{"compound": "clean In0.5Ga0.5As(110) surface", "system": "recoil ejection of In from the surface, kick 50° from the outward normal at a random open azimuth to the In atom with 3 In-As bonds to the surface, 0.71 Å below the highest atom, 1.46 nm² cell at 0 K, single trajectory after a 9.646 eV recoil", "method": "r²SCAN molecular dynamics", "remark": "may be off, as the trajectory didn't conserve energy well", "magnetic moment within the In's atomic spheres (at 21.21 fs) [μB]": 0.00, "magnetic moment within the In's atomic spheres (at 40.77 fs) [μB]": 0.17, "magnetic moment within the In's atomic spheres (at 63.86 fs) [μB]": 0.05, "magnetic moment within the In's atomic spheres (at 87.7 fs) [μB]": 0.01, "magnetic moment within the In's atomic spheres (at 114.83 fs) [μB]": 0.00, "magnetic moment within the In's atomic spheres (at 139.7 fs) [μB]": 0.00}